DFT results

| Crystal | Space group | Case | Functional | Result |
|---|---|---|---|---|
| HfPd$_{9}$Zn$_{2}$ | P4/mmm | - | v2-sregTM | electronic density of states near the Fermi level (within about 0.4 eV) 0.793 states/eV per atom |
| ZrW$_{2}$MoN$_{2}$ | P4mm | (110) face, 4.3 Å slab | r2SCAN+rVV10 | surface energy per unit area 2.1 J/m² |